amorphous Ga-Zn-O with Ga:Zn = 1:5, O atom (bonded to 1 Ga and 2 Zn at 1.83 to 1.92 Å), sample 2, generated by quenching, no defect introduced by LAK on r2SCAN geometries (remark: such values missed their lab check; a learned potential made the glass) → electric quadrupole coupling constant C_Q of the O-17 nucleus 4.31 MHz